Calculated properties

We ran r²SCAN on an iridium interstitial in monoclinic HfO2 (P21/c, No. 14) (charge +3, atom: Hf with 7 O at 2.03 to 2.29 Å and 1 Ir at 2.60 Å, 2.6 Å from the defect) and found that its ground-state q_Bader(Hf) is 2.57 e and its Bader charge difference Δq of Hf (defective minus pristine crystal) is -0.08 e.